Formula, Space group, Case, Theory, Remark, Result
Ga2 Ni2 Sr1, -, "(001)-oriented film, about 9 Å thick (on the ordered crystal's own axes), with Au for the outermost Ni", SG4, -, density of states within about 0.2 eV of the Fermi energy 0.605 states/eV per atom
Ag1 Cu2 Ni1, R3m, -, r2SCAN, -, theoretical energy band gap 0.00 eV
InGa5P3As3, Pmm2, "neutral P-on-Ga antisite (next to 3 As and 1 P), 24-atom cell, from the pure elements", PBEsol+D3(BJ), doubtful: it includes the strain energy of another functional's geometry, formation energy 2.36 eV
B1 Se1, -, "Si-for-B substitution (Si_B) in a sheet, 1 in 32", HSE06, doubtful, ionisation energy 3.15 eV
Nb5 Si4, P63/mcm, "As-for-Si substitution (As_Si) (8-fold site), 1 in 16", SG4, -, density of states within about 0.4 eV of the Fermi energy 0.553 states/eV per atom
Mg4 N8 Ta3 Ti1, R-3m, "neutral Mg vacancy defect (Vac_Mg) (site 2 of 2), 32-atom cell, from the pure elements", PBEsol, -, formation energy 2.34 eV
ordered In0.5Ga0.5Se, Imm2, -, rev-vdW-DF2, -, cell volume per atom 27.4 Å^3/atom
La2Ru2Al, Immm, "(100) surface, 8.0 Å film", r2SCAN, -, surface energy γ 1.08 J/m^2